First-principles data

* (0 1 0) Sc₃SbSe₂ surface (C2/c), film 5.9 angstroms in thickness: r2SCAN meta-GGA mean nearest-neighbour distance 2.710 angstrom, z_max − z_min of the slab's atomic positions 4.504 angstrom, closest atom–atom distance 2.606 angstrom
* (1 1 0) AlMn₂W surface (Fm3̄m), film 6.2 angstroms in thickness: DFT (PBEsol) mean nearest-neighbour distance 2.493 angstrom, z_max − z_min of the slab's atomic positions 4.516 angstrom, closest atom–atom distance 2.476 angstrom
* InBaP, (100)-oriented slab, thickness: approx. 8 Å, indexing: ordered cell, substitution: Ca for outermost Ba: DFT (PBEsol) mean nearest-neighbour distance 2.619 angstrom, thickness excluding van der Waals radii 5.612 angstrom, substituent–host NN distance in the slab 2.674 angstrom
* (112̄0) NiCo₂Fe₂ surface (R3m), film 7.4 angstroms in thickness: r2SCAN meta-GGA mean nearest-neighbour distance 2.349 angstrom, z_max − z_min of the slab's atomic positions 6.687 angstrom, closest atom–atom distance 2.254 angstrom